Computed values

Q: What does PBEsol ΔSCF on r²SCAN+rVV10 geometries give for a C atom (bonded to H, O and C) of intact adsorbed MeCHO on dehydrated amorphous SiO2 surface exposing strained silicon atoms and bearing 1.4 free OH groups per square nanometer (coverage 0.69 per nm²) (remark: its lab check passed, but had no case like this; one small patch, and a learned potential made the glass; the surface is metastable, as it has a lower form; at best metastable, as a reacted form is lower; less sure, as electrons probably drifted into a level that the hole pulls down)?
A: The core-level C 1s binding energy (from the vacuum level of the adsorbate-free surface, calibrated to one measured line) is 294.33 eV.